First-principles data

- MoRu$_3$Si$_2$ (P4/mmm): HSE06 hybrid DFT density of states within about 0.4 eV of the Fermi level 0.296 states/eV per atom
- La$_2$IrGe$_3$ (Fmmm): vdW-DF-cx density of states within about 0.4 eV of the Fermi level 0.488 states/eV per atom
- Ti$_3$VFe$_4$ (P4/mmm): r²SCAN+rVV10 (remark: doubtful) density of states within about 0.4 eV of the Fermi level 0.646 states/eV per atom, spin polarisation near the Fermi level -0.94 %, largest spin moment on one atom 2.292 μB
- VB3 (R-3m): r²SCAN+rVV10 density of states within about 0.4 eV of the Fermi level 0.196 states/eV per atom
- Fe$_6$SiGe$_2$ (P31m), neutral iron vacancy (VFe) (13-fold site), simulation box of 27 atoms: DFT-LDA density of states within about 0.4 eV of the Fermi level 0.698 states/eV per atom, spin polarisation near the Fermi level -62.10 %, net spin moment of the cell 35.12 μB, largest spin moment on one atom 2.580 μB
- W$_2$MoAl$_3$N$_6$ (P3m1), ruthenium substitutional on molybdenum (RuMo), 1-in-4 replacement: r²SCAN+rVV10 (remark: doubtful: the cells may differ in a second way, such as a distortion that only some of them made, so their differences needn't come from the stated change) density of states within about 0.4 eV of the Fermi level 0.233 states/eV per atom, spin polarisation near the Fermi level -10.47 %, net spin moment of the cell 3.082 μB, largest spin moment on one atom 0.414 μB
- ordered Sr$_{0.5}$Ca$_{1.5}$Zn (P4mm), gold substitutional on zinc (AuZn) (next to 4 Ca and 4 Sr), 1-in-8 replacement: r²SCAN+D3(BJ)-ATM+SOC density of states within about 0.4 eV of the Fermi level 0.770 states/eV per atom
- Ba2AgCu (Pmc21), La substituting for Ba (next to 4 Ag and 3 Cu), 1 in 16: DFT (PBEsol) density of states within about 0.4 eV of the Fermi level 0.725 states/eV per atom
- SrCa3Pt8 (Cm): HSE06 hybrid DFT density of states within about 0.4 eV of the Fermi level 0.474 states/eV per atom
- stannite-type copper manganese tin selenide, antimony substitutional on tin (SbSn), 1-in-4 replacement: AM05 density of states within about 0.4 eV of the Fermi level 0.210 states/eV per atom, spin polarisation near the Fermi level 25.50 %, net spin moment of the cell 18.92 μB, largest spin moment on one atom 4.445 μB
- Ba2HfTaO6 (Fm-3m), Rb substituting for Ba, 1 in 8: r2SCAN meta-GGA density of states within about 0.4 eV of the Fermi level 0.171 states/eV per atom
- HfTaSnSe$_6$ (Cm): r²SCAN+D3(BJ) density of states within about 0.4 eV of the Fermi level 0.257 states/eV per atom
- Mg2YAg (Cmcm): DFT (PBEsol) density of states within about 0.4 eV of the Fermi level 0.628 states/eV per atom
- SrCuCrAs$_2$ (I$\bar{4}$m2): r²SCAN+rVV10 density of states within about 0.4 eV of the Fermi level 0.378 states/eV per atom, spin polarisation near the Fermi level 90.77 %, largest spin moment on one atom 3.186 μB
- MgZrPtPd (F$\bar{4}$3m), indium substitutional on magnesium (InMg), 1-in-8 replacement: HSEsol density of states within about 0.4 eV of the Fermi level 0.472 states/eV per atom
- L12 Pt$_3$Ag: r²SCAN-L density of states within about 0.4 eV of the Fermi level 0.902 states/eV per atom